Simulation summary

compound & space group & case & method & remark & result \\
\hline
cubic RuSi & Pm$\bar{3}$m & defect pair of C at an interstitial site and a vacant Ru site & r2SCAN meta-GGA & - & ΔV$_{rel}$, 216-site supercell 4.6 Å³; nearest defect atom–Si distance 1.76 Å; offset of the C atom from the centre of the vacant lattice site 2.07 Å; Bader charge of the C defect atom -2.07 e \\
HfZrO4 & Pc & Al on Zr's site next to W on Hf's site, an ordered alloy, in its lowest form at each charge & r2SCAN meta-GGA & not checked against measurements & Ω$_{rel}$ for q = -1 with E$_{F}$ at the valence-band maximum -4.8 Å³; relaxation volume (charge state -1, electron reservoir at the CBM) -6.9 Å³ \\
hexagonal GeO$_{2}$ & - & S-for-O substitution, lowest-energy configuration for each charge state & HSE06 hybrid DFT & not checked against measurements & Ω$_{rel}$ at q = 0 17.4 Å³; slope of the defect formation energy versus biaxial strain in the (001) plane (tensile positive) for charge state 0 -58 meV/%; dE_f/dε for uniaxial stress ∥ [100] (ε > 0 in tension, q = 0, min. over orientations) -48 meV/%; strain derivative of the defect formation energy for uniaxial stress along [100] (tensile strain positive), charge state 0, maximum over defect orientations -8 meV/% \\
hafnon (HfSiO$_{4}$) & - & defect pair of a S-for-O substitution and a vacant O site, ground-state configuration along the migration path & r2SCAN meta-GGA & not checked against measurements & Ω$_{rel}$ for q = +2 with E$_{F}$ at the valence-band maximum 9.3 Å³; relaxation volume (charge state +2, electron reservoir at the CBM) 17.3 Å³ \\
monoclinic HfO2 & P21/c & Sn on Hf's site next to Y on Hf's site, in its lowest form at each charge & HSE06 hybrid DFT & not checked against measurements & Ω$_{rel}$ at q = 0 9.0 Å³ \\
corundum (Al$_{2}$O$_{3}$) & - & defect pair of a Ca-for-Al substitution and a Zr-for-Al substitution, lowest-energy configuration for each charge state & HSE06 hybrid DFT & not checked against measurements & Ω$_{rel}$ at q = 0 22.6 Å³; slope of the defect formation energy versus biaxial strain in the (001) plane (tensile positive) for charge state 0 -686 meV/%; strain derivative of the defect formation energy under uniaxial tension along [100], charge state 0 -241 meV/% \\
low quartz (SiO$_{2}$) & - & defect pair of a Ge-for-Si substitution and a Mg-for-Si substitution, lowest-energy configuration for each charge state & r2SCAN meta-GGA & not checked against measurements & Ω$_{rel}$ for q = -2 with E$_{F}$ at the valence-band maximum 17.6 Å³; relaxation volume (charge state -2, electron reservoir at the CBM) -12.3 Å³; dE_f/dε_∥ ((001) biaxial strain, tension positive, charge state -2, E$_{F}$ = E$_{VBM}$) -91 meV/%; rate of change of the formation energy with uniaxial-stress tensile strain along [100], q = -2, Fermi energy at the valence band edge, lowest value over orientations -56 meV/%; upper limit over orientations of the formation energy vs. tensile strain slope, uniaxial stress along [100], charge -2, Fermi energy at the valence band edge -7 meV/% \\
cubic GaAs & - & defect pair of a Mg-for-Ga substitution and a Si-for-Ga substitution, lowest-energy configuration for each charge state & HSE06 hybrid DFT & - & Ω$_{rel}$ at q = 0 3.2 Å³; lowest (most negative or least positive) strain derivative of the formation energy among defect orientations, (001) biaxial tension, q = 0 -24 meV/%; upper bound over defect orientations of the formation energy change per unit tensile biaxial strain in the (001) plane, defect charge 0 -13 meV/%; dE_f/dε for uniaxial stress ∥ [110] (ε > 0 in tension, q = 0, min. over orientations) -14 meV/%; strain derivative of the defect formation energy for uniaxial stress along [110] (tensile strain positive), charge state 0, maximum over defect orientations -5 meV/% \\
CuAu-I ordered InGaAs$_{2}$ & P$\bar{4}$m2 & Br at an interstitial site, chemically ordered alloy, most stable configuration on the diffusion path & HSE06 hybrid DFT & a rival form or path lies close; not checked against measurements & Ω$_{rel}$ for q = +1 with E$_{F}$ at the valence-band maximum 30.3 Å³; relaxation volume (charge state +1, electron reservoir at the CBM) 46.9 Å³ \\
4H-SiC & P63mc & C on Si's site next to Ga on Si's site, in its lowest form at each charge & r2SCAN meta-GGA & not checked against measurements & Ω$_{rel}$ for q = -1 with E$_{F}$ at the valence-band maximum -5.5 Å³; relaxation volume (charge state -1, electron reservoir at the CBM) -5.8 Å³; dE_f/dε_∥ ((001) biaxial strain, tension positive, charge state -1, E$_{F}$ = E$_{VBM}$) 184 meV/%; rate of change of the formation energy with uniaxial-stress tensile strain along [100], q = -1, Fermi energy at the valence band edge, lowest value over orientations 70 meV/%; upper limit over orientations of the formation energy vs. tensile strain slope, uniaxial stress along [100], charge -1, Fermi energy at the valence band edge 75 meV/% \\
cassiterite (SnO$_{2}$) & - & defect pair of an Al-for-Sn substitution and an Al-for-Sn substitution, lowest-energy configuration for each charge state & HSE06 hybrid DFT & the pair may not be bound; not checked against measurements & Ω$_{rel}$ for q = -2 with E$_{F}$ at the valence-band maximum -13.9 Å³; relaxation volume (charge state -2, electron reservoir at the CBM) -31.6 Å³; dE_f/dε_∥ ((001) biaxial strain, tension positive, charge state -2, E$_{F}$ = E$_{VBM}$) 144 meV/%; formation energy strain slope, uniaxial tension ∥ [100], q = -2, E$_{F}$ − E$_{VBM}$ = 0 30 meV/% \\
cubic CaF$_{2}$ & - & defect pair of a Na-for-Ca substitution and a native F interstitial, lowest-energy configuration for each charge state & HSE06 hybrid DFT & not checked against measurements & Ω$_{rel}$ for q = +1 with E$_{F}$ at the valence-band maximum 15.9 Å³; relaxation volume (charge state +1, electron reservoir at the CBM) 28.1 Å³ \\
hexagonal GaN & - & defect pair of a B-for-Ga substitution and a Ca-for-Ga substitution, lowest-energy configuration for each charge state & HSE06 hybrid DFT & not checked against measurements & Ω$_{rel}$ at q = 0 5.0 Å³; slope of the defect formation energy versus biaxial strain in the (001) plane (tensile positive) for charge state 0 -164 meV/%; dE_f/dε for uniaxial stress ∥ [100] (ε > 0 in tension, q = 0, min. over orientations) -101 meV/%; strain derivative of the defect formation energy for uniaxial stress along [100] (tensile strain positive), charge state 0, maximum over defect orientations 34 meV/% \\
zinc blende InP & F$\bar{4}$3m & defect pair of a P-on-In antisite defect and a Se-for-P substitution, lowest-energy configuration for each charge state & DD-r2SCAN & - & Ω$_{rel}$ for q = +1 with E$_{F}$ at the valence-band maximum -0.2 Å³; relaxation volume (charge state +1, electron reservoir at the CBM) 13.8 Å³; dE_f/dε_∥ ((001) biaxial strain, tension positive, charge state +1, E$_{F}$ = E$_{VBM}$) 1 meV/%; rate of change of the formation energy with uniaxial-stress tensile strain along [110], q = +1, Fermi energy at the valence band edge, lowest value over orientations -58 meV/%; upper limit over orientations of the formation energy vs. tensile strain slope, uniaxial stress along [110], charge +1, Fermi energy at the valence band edge 59 meV/% \\
fcc Ni & - & defect pair of a substitutional W impurity and a vacancy, ground-state configuration along the migration path & DFT (PBEsol) & the same calculation in RPBE missed its lab check & V$_{rel}$ 1.0 Å³ \\
monoclinic ZrO2 & P21/c & Mo on Zr's site, in its lowest form at each charge & DD-r2SCAN & not checked against measurements & Ω$_{rel}$ at q = 0 -3.4 Å³ \\